crystal & symmetry & functional & result \\
\hline
tetragonal Sr$_2$Ag$_4$InAl$_3$ & P-4m2 & r2SCAN & interband ε2 (0.5 eV) 88; interband ε2 (0.75 eV) 46; interband ε2 (1 eV) 26; interband ε2 (1.25 eV) 23; interband ε2 (1.5 eV) 19; interband ε2 (2 eV) 12 \\
Sc5MgNi6 & Immm & r2SCAN & interband ε2 (0.5 eV) 74; interband ε2 (0.75 eV) 28; interband ε2 (1 eV) 13; interband ε2 (1.25 eV) 9.2; interband ε2 (1.5 eV) 7.6; interband ε2 (2 eV) 7.0 \\
rhombohedral La$_8$Ge$_3$SbTe$_4$ & R-3m & r²SCAN+rVV10 & interband ε2 (0.5 eV) 0.57; interband ε2 (0.75 eV) 2.3; interband ε2 (1 eV) 7.7; interband ε2 (1.25 eV) 9.9; interband ε2 (1.5 eV) 10; interband ε2 (2 eV) 7.3 \\
orthorhombic Au$_8$In$_2$Al$_3$ & Cmmm & r2SCAN & interband ε2 (3 eV) 5.4; interband ε2 (5 eV) 3.1 \\
orthorhombic Mg$_2$Pt$_3$Cu & Cmmm & r2SCAN & interband ε2 (0.5 eV) 42; interband ε2 (0.75 eV) 34; interband ε2 (1 eV) 29; interband ε2 (1.25 eV) 21; interband ε2 (1.5 eV) 17; interband ε2 (2 eV) 16 \\
Sr2AgIn5 & Cmcm & r2SCAN & interband ε2 (0.5 eV) 52; interband ε2 (0.75 eV) 49; interband ε2 (1 eV) 37; interband ε2 (1.25 eV) 32; interband ε2 (1.5 eV) 33; interband ε2 (2 eV) 24 \\
Ca2RhCuIn & Imm2 & r2SCAN & interband ε2 (0.5 eV) 62; interband ε2 (0.75 eV) 32; interband ε2 (1 eV) 17; interband ε2 (1.25 eV) 14; interband ε2 (1.5 eV) 11; interband ε2 (2 eV) 14 \\
tetragonal Sr$_2$Rh$_3$PtSb$_4$ & P-4m2 & r2SCAN & interband ε2 (0.5 eV) 52; interband ε2 (0.75 eV) 41; interband ε2 (1 eV) 31; interband ε2 (1.25 eV) 24; interband ε2 (1.5 eV) 14; interband ε2 (2 eV) 8.8 \\
orthorhombic HfZrSi$_4$ & Amm2 & r2SCAN & interband ε2 (0.5 eV) 29; interband ε2 (0.75 eV) 30; interband ε2 (1 eV) 27; interband ε2 (1.25 eV) 25; interband ε2 (1.5 eV) 22; interband ε2 (2 eV) 24 \\
rhombohedral Sc$_8$As$_3$SeS$_4$ & R-3m & r2SCAN & interband ε2 (3 eV) 6.2; interband ε2 (5 eV) 7.3 \\
hexagonal La$_3$Rh$_9$Sn$_3$Si$_2$ & P-62m & r2SCAN & interband ε2 (3 eV) 13; interband ε2 (5 eV) 12 \\
monoclinic NbTe2 & C2/m & r²SCAN+rVV10 & interband ε2 (0.5 eV) 34; interband ε2 (0.75 eV) 25; interband ε2 (1 eV) 19; interband ε2 (1.25 eV) 14; interband ε2 (1.5 eV) 14; interband ε2 (2 eV) 12 \\
monoclinic Mg$_2$RhAu$_3$ & Pm & r2SCAN & interband ε2 (3 eV) 10; interband ε2 (5 eV) 5.1 \\
YIrAsO & P4/nmm & r2SCAN & interband ε2 (0.5 eV) 0.08; interband ε2 (0.75 eV) 2.0; interband ε2 (1 eV) 4.0; interband ε2 (1.25 eV) 5.6; interband ε2 (1.5 eV) 5.3; interband ε2 (2 eV) 5.7 \\
orthorhombic ScIn$_5$ & Cmmm & r2SCAN & interband ε2 (3 eV) 12; interband ε2 (5 eV) 3.0 \\
orthorhombic Y$_2$Cu$_2$Ge$_3$ & Cmcm & r2SCAN & interband ε2 (3 eV) 18; interband ε2 (5 eV) 9.2 \\
tetragonal Sr$_2$Rh$_3$PtGe$_4$ & P-4m2 & r2SCAN & interband ε2 (0.5 eV) 90; interband ε2 (0.75 eV) 53; interband ε2 (1 eV) 41; interband ε2 (1.25 eV) 33; interband ε2 (1.5 eV) 20; interband ε2 (2 eV) 8.7 \\
orthorhombic LaPd$_2$In$_5$ & Immm & r2SCAN & interband ε2 (0.5 eV) 41; interband ε2 (0.75 eV) 37; interband ε2 (1 eV) 40; interband ε2 (1.25 eV) 33; interband ε2 (1.5 eV) 32; interband ε2 (2 eV) 25 \\
SrAg3S3 & R-3 & r2SCAN & interband ε2 (3 eV) 0.91; interband ε2 (5 eV) 5.3 \\
tetragonal Pd$_2$Pt$_9$Sb & P4/mmm & r2SCAN & interband ε2 (3 eV) 13; interband ε2 (5 eV) 5.6 \\
tetragonal Ba$_2$PtAgN & P4/mmm & r²SCAN+rVV10 & interband ε2 (3 eV) 8.5; interband ε2 (5 eV) 3.8 \\
orthorhombic BaCaGe$_4$ & Immm & r2SCAN & interband ε2 (3 eV) 13; interband ε2 (5 eV) 7.3 \\
orthorhombic Ra$_2$Au & Pnnm & r2SCAN & interband ε2 (0.5 eV) 16; interband ε2 (0.75 eV) 27; interband ε2 (1 eV) 26; interband ε2 (1.25 eV) 24; interband ε2 (1.5 eV) 19; interband ε2 (2 eV) 13 \\
hexagonal Ca$_4$Rh$_2$CuZn & P-6m2 & r²SCAN+rVV10 & interband ε2 (3 eV) 6.0; interband ε2 (5 eV) 2.6 \\